Computed values

* Co (P6/mmm), (10-10) surface, 11.2 Å film: r2SCAN total magnetic moment per atom 1.80 μB per atom
* Ru$_{2}$Co$_{3}$, (001) surface slab, approx. thickness: 13 Å, orientation: {110} (parent cubic basis), substitution: Ir for outermost Ru: HSE06 total magnetic moment per atom 1.55 μB per atom
* Bi$_{2}$CeLi$_{3}$ (P-3m1, No. 164): PBEsol+SOC total magnetic moment per atom 0.15 μB per atom
* Co$_{2}$PtAl$_{3}$, (110) surface slab, about 8 Å thick, orientation given in the ordered crystal's axes, with gallium in place of the outermost aluminum: PBEsol total magnetic moment per atom 0.15 μB per atom
* In$_{2}$VO$_{5}$(0 0 1) slab (Cmcm), 5.1 Å thick film: MVS total magnetic moment per atom 0.12 μB per atom
* ordered CoIn$_{0.2}$Al$_{0.8}$(1 0 1) slab (P4/mmm), 8.4 Å thick film: PBEsol total magnetic moment per atom 0.23 μB per atom
* VPd(1 0 0) slab (Pnma), 9.2 Å thick film: PBEsol total magnetic moment per atom 0.16 μB per atom
* WIrCo$_{2}$, (010) surface slab, ~9 Å slab cut parallel to {10-10} of the hexagonal parent structure, with Ni occupying the outermost Ir sites: HSE06 total magnetic moment per atom 0.74 μB per atom
* K2VBr6 (C2/m): WC total magnetic moment per atom 0.11 μB per atom
* CrPdP, (10$\bar{1}$0) surface slab, approximately 11 Å thick, with Mn on the outermost Cr sites: r2SCAN total magnetic moment per atom 1.18 μB per atom
* Fe$_{6}$Co$_{5}$Ni(10$\bar{1}$0) slab (P$\bar{3}$m1), 10.3 Å thick film: SOGGA total magnetic moment per atom 2.16 μB per atom
* UNi2P2 (I4/mmm), (100) surface, 3.7 Å film: LDA total magnetic moment per atom 0.50 μB per atom
* RhCo$_{3}$Ni$_{2}$ (Pm): r2SCAN total magnetic moment per atom 1.34 μB per atom
* CoNiAl$_{5}$ (Cm): r2SCAN total magnetic moment per atom 0.10 μB per atom
* Co$_{2}$Pd(10$\bar{1}$0) slab (P$\bar{6}$2m), 3.9 Å thick film: HSE06 (remark: doubtful: the cells may be in different spin or electronic states, so their differences needn't come from the stated change) total magnetic moment per atom 1.51 μB per atom
* CoPdNi$_{2}$(11$\bar{2}$0) slab (P$\bar{6}$m2), 3.8 Å thick film: PBEsol total magnetic moment per atom 0.93 μB per atom
* TaFe2Pt (I-4m2): optB88-vdW total magnetic moment per atom 0.89 μB per atom
* MoTlOI$_{4}$ (C2), two-dimensional structure, N = 2 layers: rVV10 (remark: not the ground state) total magnetic moment per atom 0.14 μB per atom
* MnFeCoPd (P4mm), (110) surface, 3.8 Å film: HSE06 total magnetic moment per atom 2.38 μB per atom
* MnAgAl$_{2}$(1 1 0) slab (P4/mmm), 9.8 Å thick film: r2SCAN total magnetic moment per atom 0.80 μB per atom
* RhMnSe4 (P-1): BEEF-vdW total magnetic moment per atom 0.45 μB per atom
* V$_{2}$Sn$_{3}$Se$_{10}$ (C2/m), two-dimensional structure, N = 2 layers: rVV10 total magnetic moment per atom 0.10 μB per atom
* MnCoGe(10$\bar{1}$0) slab (P6$_{3}$/mmc), 3.5 Å thick film: HSE06 total magnetic moment per atom 1.92 μB per atom
* CoCuSn$_{2}$(11$\bar{2}$0) slab (P$\bar{6}$m2), 8.0 Å thick film: HSE12s total magnetic moment per atom 0.46 μB per atom
* Pt4NiAlCo4 (Cmmm): PBEsol total magnetic moment per atom 0.85 μB per atom
* TiVO$_{4}$, (010) surface slab, ~8 Å slab cut parallel to {100} of the tetragonal parent structure, with Se occupying the outermost O sites: r2SCAN total magnetic moment per atom 0.17 μB per atom
* CaIrO$_{4}$ (P2$_{1}$/c): HSE06 total magnetic moment per atom 0.17 μB per atom
* Ru$_{2}$Ir$_{2}$Co(11$\bar{2}$0) slab (R3m), 5.3 Å thick film: r2SCAN (remark: doubtful) total magnetic moment per atom 0.43 μB per atom
* Mg$_{2}$Sc$_{2}$Co(1 1 0) slab (I4/mmm), 8.8 Å thick film: PBEsol total magnetic moment per atom 0.00 μB per atom
* V$_{2}$Ti$_{2}$O$_{7}$(0 1 0) slab (C2/m), 4.3 Å thick film: r2SCAN+D3(BJ)-ATM total magnetic moment per atom 0.36 μB per atom
* LiTiSi$_{2}$O$_{6}$ clinopyroxene (C2/c): r2SCAN total magnetic moment per atom 0.10 μB per atom
* Au$_{2}$FeCoF$_{12}$ (P$\bar{1}$): r2SCAN+rVV10 total magnetic moment per atom 0.56 μB per atom